First-principles data

compound & symmetry & case & theory & remark & result \\
\hline
orthorhombic CsRbHgSn & Amm2 & neutral missing Cs atom (v_Cs), 32 atoms/cell & optB88-vdW & doubtful: the moment doesn't fit the electron count, so bands are partly filled on this k-mesh & total magnetic moment per cell 0.719 μB; maximum site-projected spin moment 0.121 μB \\
LiNbO3-type ZnGeO₃ & - & As dopant on a Ge site (As_Ge), 1 in every 8 substituted & GGA-PBEsol & doubtful & total magnetic moment per cell 0.481 μB; maximum site-projected spin moment 0.091 μB \\
Mo₂SSeTe₂ & - & Bi dopant on a Se site (Bi_Se) in a sheet, 1 in every 6 substituted & r2SCAN meta-GGA & - & total magnetic moment per cell 1 μB; maximum site-projected spin moment 0.246 μB \\
cubic Au₃NbTe₄ & P4̄3m & Cd dopant on an Au site (Cd_Au), 1 in every 12 substituted & optB86b-vdW & doubtful & total magnetic moment per cell 0.498 μB; maximum site-projected spin moment 0.198 μB \\
trigonal W₂MoSe₂Te₄ & P3m1 & neutral missing W atom (v_W) (next to 6 Se), 36 atoms/cell & rev-vdW-DF2 & doubtful: the moment doesn't fit the electron count, so bands are partly filled on this k-mesh & total magnetic moment per cell 1.419 μB; maximum site-projected spin moment 0.265 μB \\
K2NiF4-type Ca2SiO4 & I4/mmm & Ru substituting for Ca, 1 in 10 & r2SCAN meta-GGA & - & total magnetic moment per cell 4 μB; maximum site-projected spin moment 3.248 μB \\
monoclinic ordered SrS₀.₂₅Se₀.₇₅ & P2/c & neutral missing Sr atom (v_Sr) (next to 1 S and 5 Se), 32 atoms/cell & BEEF-vdW & doubtful: the moment doesn't fit the electron count, so bands are partly filled on this k-mesh & total magnetic moment per cell 1.656 μB; maximum site-projected spin moment 0.177 μB \\
monoclinic InGaAl₄As₆ & Cm & neutral missing As atom (v_As) (site 1 of 6), 36 atoms/cell & r2SCAN meta-GGA & - & total magnetic moment per cell 1 μB; maximum site-projected spin moment 0.188 μB \\
monoclinic Cu₂In₂SiS₆ & Cc & neutral missing Cu atom (v_Cu) (site 1 of 2), 44 atoms/cell & GGA-PBEsol & doubtful & total magnetic moment per cell 0.212 μB; maximum site-projected spin moment 0.029 μB \\
tetragonal NpAsSe & P4/nmm & neutral missing As atom (v_As), 24 atoms/cell & GGA-PBEsol & doubtful & total magnetic moment per cell 29.77 μB \\
tetragonal Ir₂CoNi & I4/mmm & Zn dopant on a Ni site (Zn_Ni), 1 in every 8 substituted & r2SCAN meta-GGA & doubtful & total magnetic moment per cell 32.16 μB \\
tetragonal Rb₂TeAt₆ & I4/m & neutral At-on-Te antisite defect (At_Te), 36 atoms/cell & DFT-LDA & doubtful: the moment doesn't fit the electron count, so bands are partly filled on this k-mesh & total magnetic moment per cell 0.774 μB; maximum site-projected spin moment 0.249 μB \\